Task: estimate the HSE06-D3(BJ)//r²SCAN+rVV10 result for a neutral P atom on N's site in H-terminated GaN(000-1) (H on three top atoms in four, 1.05 nm² cell) (remark: r2SCAN+rVV10 missed its lab check).
Answer: segregation energy from the fifth atomic layer to the top atomic layer (a covered site) (negative if favourable) -0.27 eV, segregation energy from the fifth atomic layer to the top atomic layer (a threefold site) (negative if favourable) -1.89 eV and segregation energy from the fifth atomic layer to the third atomic layer (negative if favourable) -0.27 eV